First-principles data

* RuCu3Al2 (Cmmm), in the unit cell of NiCu3Al2: SevenNet-0 (machine-learned potential) lowest Γ-point phonon frequency excluding acoustic modes (imaginary reported as negative) 130.5 cm^-1
* ZnSiPSb (Cc), -1.5% biaxial strain in the (001) plane: PBEsol lowest Γ-point phonon frequency excluding acoustic modes (imaginary reported as negative) 67.10 cm^-1
* ZrRu2Sn (Fm-3m), +1% biaxial strain in the (001) plane, other dimensions held: HSE06 (remark: doubtful) theoretical direct gap E_g,dir 0.457 eV
* Cd3SnS3Te (R3m): r²SCAN+rVV10 volume per atom 28 Å³/atom
* BaSr5SO3Te2 (Cm): WC (remark: doubtful: it includes the strain energy of another functional's geometry) formation energy from the elements -2.2 eV atom⁻¹
* La2Bi (I4/mmm): HSE06 volume per atom 34 Å³/atom
* CaMg2Bi2 (P-3m1): r2SCAN formation energy from the elements -0.7 eV atom⁻¹
* TiPt2S2Se4 (P3m1), -1.5% biaxial strain in the (0001) plane: r²SCAN+D3(BJ) relative change in the (0001) interplanar spacing 2.501 %
* normal spinel Mg2TiO4: r2SCAN ρ 3.633 g cm⁻³, average nearest-neighbor distance 1.910 angstrom, a 8.372 angstrom, average distance d_avg from Ti to the 4 nearest atoms 1.844 angstrom [observed: density 3.52 g/cm³ (293 K), a = 8.444 Å (spinel, 298 K)]
* LuSc2InGaN5 (Imm2): SevenNet-0+D3(BJ) (machine-learned potential) formation energy from the elements -1.3 eV atom⁻¹
* Pb2Sn2SSe3 (Pmm2), ε_[010] = +0.75%, uniaxial: WC volume per atom 27 Å³/atom
* Ni2Ag3 (R-3m), in the unit cell of Pt2Ag3: r2SCAN magnetic moment per atom 0.3 μB per atom